Calculated properties

r2SCAN+rVV10//rev-vdW-DF2 gives Ru(PF₃)₅(g) + 5 (CH₃)₂NNH₂(g) → Ru(s) + 10 HCN(g) + 5 PH₃(g) + 15 HF(g) (remark: this method missed its lab check, putting depositions too far uphill) a Gibbs reaction energy at 400 °C, all gases at 1 bar each of -0.19 eV.
rev-vdW-DF2 predicts that the 1:2:4 reaction of gaseous Mo(PF₃)₆, SiCl₄ and H₂ yielding one formula unit of solid MoSi₂ plus 6 PF₃(g) and 8 HCl(g) (remark: this method missed its lab check, putting depositions too far uphill) has a Gibbs reaction energy at 200 °C, all gases at 1 bar each of 1.57 eV, a Gibbs reaction energy at 300 °C, all gases at 1 bar each of 0.40 eV and a Gibbs reaction energy at 400 °C, all gases at 1 bar each of -0.74 eV.
optB88-vdW//rev-vdW-DF2 predicts that the reaction [RhCl(PF3)2]2(g) → 2 Rh(s) + 4 PF3(g) + Cl2(g) (remark: this method missed its lab check, putting depositions too far uphill) has a Gibbs reaction energy at 300 °C, all gases at 1 bar each of -0.03 eV.
rev-vdW-DF2 predicts that the reaction 3 AlH3(N(CH3)3)(g) + 1/2 [Cu(Me-amd)]2(g) → CuAl2(s) + AlH2(Me-amd)(g) + 3 N(CH3)3(g) + 7/2 H2(g) (Me-amd: N,N'-dimethylacetamidinate) (remark: this method missed its lab check, putting depositions too far uphill) has a Gibbs reaction energy at 200 °C, all gases at 1 bar each of -4.24 eV, a Gibbs reaction energy at 300 °C, all gases at 1 bar each of -4.75 eV and a Gibbs reaction energy at 400 °C, all gases at 1 bar each of -5.27 eV.